DFT results

| Compound | Space group | Theory | Remark | Formation enthalpy [eV/atom] |
|---|---|---|---|---|
| BSe | Fm$\bar{3}$m | rev-vdW-DF2 | - | 0.9 |
| Y$_2$TiNbSi$_2$ | P$\bar{4}$m2 | hybrid DFT (HSE06) | doubtful: it includes the strain energy of another functional's geometry | -0.8 |